Co3Cu5 (Fmmm) was studied in rMS-RPBEl, where its density of states N(E) averaged over approximately E_F ± 0.4 eV equals 0.619 states/eV per atom, its spin polarisation of the electronic states near the Fermi level equals -51.50 % and its largest local magnetic moment (spin contribution) equals 1.823 μ_B. Cl substituting for Te in CoTe (P4/nmm) (1 in 16) was studied in DFT-HSE06, where its density of states N(E) averaged over approximately E_F ± 0.4 eV equals 0.544 states/eV per atom. A neutral Pt vacancy (4-fold site) in La3Pt4Ge2Si2 (Immm) (33-atom cell) was studied in SOGGA11, where its density of states N(E) averaged over approximately E_F ± 0.4 eV equals 0.625 states/eV per atom. Within r2SCAN+SOC, a neutral missing C atom (next to 1 Hf, 3 Nb and 2 Ta) in C5 Hf1 Nb2 Ta2 (C2/m) (30 atoms per supercell) is found to have a density of states N(E) averaged over approximately E_F ± 0.4 eV of 0.320 states/eV per atom. A neutral Cu-on-Ti antisite defect in Cu1 Mg1 Pt2 Ti2 Zn2 (P4̄m2) (32 atoms per supercell) was studied in DFT-r2SCAN, where its density of states N(E) averaged over approximately E_F ± 0.4 eV equals 0.535 states/eV per atom. Cl substituting for C (site 5 of 7) in Ti3TaNb3C7 (R3m) (14.3% Cl) was studied in DFT-PBEsol, where its density of states N(E) averaged over approximately E_F ± 0.4 eV equals 0.378 states/eV per atom. Within DFT-PBEsol, a Co-on-Ni substitution (site 3 of 3) in La2 Ni3 P4 (P4̄m2) (1-in-12 replacement) is found to have a density of states N(E) averaged over approximately E_F ± 0.4 eV of 0.446 states/eV per atom. Within TM, Ga3 Rh2 Ru1 (P4/mmm) is found to have a density of states N(E) averaged over approximately E_F ± 0.4 eV of 0.333 states/eV per atom.